Calculated properties

Within SevenNet-l3i5 (machine-learned potential), Bi2SO5 in P1 (at 7.5 GPa) is found to have an atomic volume of 12.5 Å³/atom. Within LDA, ZnFeMnV in No. 216 (remark: doubtful: the cell isn't fully relaxed) is found to have an atomic volume of 11.2 Å³/atom. Within PBEsol, Cu2BaGe in No. 194 is found to have an atomic volume of 21.4 Å³/atom. Within r2SCAN, Sn2Mn2Ba in No. 139 is found to have an atomic volume of 26.6 Å³/atom. NiCo3Ge3Si in R3 (-2.4% biaxial strain in the (10-10) plane) was studied in HSE12s, where its atomic volume equals 11.1 Å³/atom. Within LDA, SnCaCl6 in No. 148 is found to have an atomic volume of 24.0 Å³/atom. Within rev-vdW-DF2, Ag2TeBr6 in No. 148 (ordered R-3 structure with 67% unlike-atom pairs) is found to have an atomic volume of 29.1 Å³/atom. Fe5Si7 in No. 107 (-1% equibiaxial strain in (001)) was studied in SevenNet-l3i5 (machine-learned potential), where its atomic volume equals 12.5 Å³/atom. Pt4SnSSe9 in No. 156 was studied in r2SCAN+rVV10, where its atomic volume equals 22.0 Å³/atom. Within PET-OMat-S (machine-learned potential), Pt7Nb6 in No. 166 is found to have an atomic volume of 17.0 Å³/atom. C6H22Br4N2Sn in No. 2 (at a pressure of 3 GPa) was studied in r2SCAN+D3(BJ), where its atomic volume equals 9.8 Å³/atom. Within r2SCAN+rVV10, BiSbOS2 in No. 129 is found to have an atomic volume of 20.7 Å³/atom.